Computed values

GaPdSn (space group Pnma, no. 62) | r2SCAN meta-GGA | real part ε_1 of the complex permittivity for 633 nm light -8.1 | imaginary relative permittivity (2nk) at 633 nm 27
L12-ordered CoPt3 | r2SCAN meta-GGA | real part ε_1 of the complex permittivity for 633 nm light -10 | imaginary relative permittivity (2nk) at 633 nm 32
Ag3GaMg2 (space group Cmmm, no. 65) | r2SCAN meta-GGA | real part ε_1 of the complex permittivity for 633 nm light -16 | imaginary relative permittivity (2nk) at 633 nm 15
Au2Bi4Pd (space group C2/m, no. 12) | r2SCAN+rVV10 | real part ε_1 of the complex permittivity for 633 nm light -21 | imaginary relative permittivity (2nk) at 633 nm 17
SbZnZr4 (space group P4/mcc, no. 124) | r2SCAN meta-GGA | real part ε_1 of the complex permittivity for 633 nm light 1.9 | imaginary relative permittivity (2nk) at 633 nm 21
As5Rh6Sr2 (space group I4/mmm, no. 139) | r2SCAN meta-GGA | real part ε_1 of the complex permittivity for 633 nm light 1.7 | imaginary relative permittivity (2nk) at 633 nm 16
NiRhTa6 (space group Pm-3, no. 200) | r2SCAN meta-GGA | real part ε_1 of the complex permittivity for 633 nm light -5.0 | imaginary relative permittivity (2nk) at 633 nm 39
AgLa2Rh4Sb3 (space group P-4m2, no. 115) | r2SCAN meta-GGA | real part ε_1 of the complex permittivity for 633 nm light 3.8 | imaginary relative permittivity (2nk) at 633 nm 15